When Mg4Ca3Ge4 in Immm is calculated with DFT (r2SCAN), the volume is 22 Å³ per atom.
When SnAuYTe3 in Cmcm is calculated with r2SCAN+rVV10, the volume is 29 Å³ per atom.